[ωB97X-D3(BJ)] gaseous (SiH2O)3, name: cyclotrisiloxane: charge on each oxygen atom by Hirshfeld partitioning = -0.35 e, Hirshfeld charge per SiH2 group = 0.35 e
[ωB97X-D3(BJ)] gaseous hfac, name: the neutral radical of the hexafluoroacetylacetonato ligand: charge on each oxygen atom by Hirshfeld partitioning = -0.18 e, min. Hirshfeld charge, single C atom (no C–H bond) = 0.12 e, maximum Hirshfeld charge on a single C atom with no attached H = 0.24 e, net Hirshfeld charge on the CH fragment = 0.11 e, minimum Hirshfeld atomic charge q(F) = -0.08 e, highest Hirshfeld charge on any F atom = -0.07 e